First-principles data

Crystal & Symmetry & Case & Method & Mean outward shift of the defect site's first shell of neighbours [Å] & Largest shift of a host atom [Å] \\
\hline
Al₃As₂Sb & I4̄m2, tetragonal & neutral point defect Al_{As}, 30-atom supercell & DFT (PBEsol) & 0.078 & 0.190 \\
Sc₂BiAlO₆ & R3, rhombohedral & neutral point defect V_{Sc} (site 1 of 2), 40-atom supercell & DFT (PBE) & 0.183 & 0.593 \\
BaSrGe2O6 & P4/mmm & neutral Ge-on-Sr antisite, 40-atom cell & DFT (PBEsol) & 0.012 & 0.116 \\
In₄TeSeS₂ & P3m1, trigonal & neutral point defect In_{S} (site 1 of 2), 32-atom supercell & PBE+D3(BJ) & 0.040 & 0.079 \\
Ga2AlPSb2 & P3m1 & neutral Al vacancy, 24-atom cell & DFT (r2SCAN) & -0.259 & 0.300 \\
barium monoferrite (BaFe₂S₄) & I4/m, tetragonal & neutral point defect V_{Fe}, 28-atom supercell & DFT (PBE) & -0.065 & 0.336 \\
PbCdSeTe & R3m & neutral Pb vacancy, under -0.5% of biaxial strain in the (0001) plane, 28-atom cell & DFT (PBE) & 0.099 & 0.168 \\
Pb₃Sn₃S₅Se & Cm, monoclinic & neutral point defect V_{Pb} (next to 6 S), 36-atom supercell & DFT (PBEsol) & 0.093 & 0.147 \\
TaSi₂C₃ & P3m1, trigonal & neutral point defect V_{Ta} (site 1 of 2), 48-atom supercell & DFT (r2SCAN) & 0.089 & 0.219 \\
ScAl₃O₆ & Cm, monoclinic & neutral point defect V_{O} (next to 3 Al), 30-atom supercell & DFT (PBE) & -0.099 & 0.178 \\
MgCdGa4O8 & F-43m & neutral Cd-on-Ga antisite, 28-atom cell & DFT (PBEsol) & 0.185 & 0.236 \\
Sn₂Si₃Ge₅ & Cm, monoclinic & neutral point defect V_{Si} (site 1 of 2), 30-atom supercell & DFT (r2SCAN) & -0.249 & 0.458 \\
Ta₂NbVO₁₀ & Pm, monoclinic & neutral point defect Nb_{Ta} (site 1 of 2), 28-atom supercell & DFT (PBEsol) & 0.002 & 0.024 \\
W₂SSe₂Te & P3m1, trigonal & neutral point defect V_{Te}, 24-atom supercell & r2SCAN+D3(BJ) & -0.123 & 0.155 \\
Ga₂AlAs₂Sb & Imm2, orthorhombic & neutral point defect V_{As} (next to 4 Ga), 30-atom supercell & DFT (PBE) & -0.108 & 0.561 \\
SnGe₇ & P3m1, trigonal & neutral point defect V_{Ge} (site 6 of 7), 32-atom supercell & DFT (PBEsol) & -0.308 & 0.572 \\
ZnGeN2 & R3m & neutral Zn vacancy, 28-atom cell & DFT (PBE) & 0.032 & 0.090 \\
Li₂CaSiO₄ (lithium calcium orthosilicate) & I4̄2m, tetragonal & neutral point defect V_{Ca}, 32-atom supercell & DFT (r2SCAN) & 0.122 & 0.142 \\
ZrTi3O8 & C222 & neutral O vacancy (site 2 of 3), 36-atom cell & DFT (PBE) & 0.250 & 0.291 \\
α-AlF3 & R-3c & neutral Al vacancy, 32-atom cell & DFT (PBEsol) & -0.068 & 0.262 \\
Na₂NiO₂ & P3̄m1, trigonal & neutral point defect Na_{Ni}, 35-atom supercell & DFT (PBEsol) & 0.230 & 0.233 \\
Ta₆CN₂ & P312, trigonal & neutral point defect V_{N} (site 1 of 2), 27-atom supercell & DFT (r2SCAN) & 0.009 & 0.029 \\
CuZnSe₂ & R3m, rhombohedral & neutral point defect V_{Se} (next to 3 Cu and 1 Zn), 28-atom supercell & DFT (PBEsol) & 0.605 & 0.607 \\
SrHfMoO₆ & F4̄3m, cubic & neutral point defect V_{O}, 36-atom supercell & DFT (PBE) & 0.141 & 0.490 \\